Calculated properties

Task: estimate the DFT (LDA) result for a S-on-P substitution in Cd2GeSiP4 [#82] (1 in every 20 substituted) (remark: doubtful: it includes the strain energy of another functional's geometry).
Answer: substitution energy E_sub 0.07 eV

Task: estimate the HSE06+D3(BJ) result for an As-on-Te substitution (next to 1 Mo and 2 Nb) in NbMo3Se6Te2 [#1] (1 in every 4 substituted) (remark: doubtful: it includes the strain energy of another functional's geometry).
Answer: substitution energy E_sub 0.72 eV

Q: What does DFT-r2SCAN give for Li substituting for Au in SrAuSi [P-6m2] (1 in 8)?
A: The substitution energy E_sub is 1.42 eV.

Task: estimate the DFT-PBEsol result for a Cd-on-Mo substitution in Mg2Mo3O8 [#186] (1 in every 6 substituted) (remark: doubtful: this method may have relaxed the cell to another structure than the given one).
Answer: substitution energy E_sub 3.49 eV